1. YMnAsO in P4/nmm, No. 129: r2SCAN+rVV10 highest magnetic moment on any atom 3.76 μB, volume magnetization μ_0M 0.00 T, energy gain of the FM state over the most stable alternative spin configuration -512 meV per magnetic atom
2. Heusler Ni₂MnSb: r²SCAN ρ_calc 8.91 g/cm³, decomposition energy (negative if stable) 109 meV/atom, cohesive energy E_c 3.96 eV/atom, D(E_F) 0.51 per eV per atom